* bare cubic TaN(100), distorted, reaction aniline → NHPh* + H* (by N-H scission, on the surface's metal atoms), 1.54 nm² cell: r²SCAN+rVV10 (remark: a structure isn't fully relaxed; the ideal slab's distortion is peculiar to this cell) d_TS(N–H) of the bond cleaved in the reaction 1.44 Å, lower bound on the imaginary frequency along the reaction coordinate at the transition state 1554 cm-1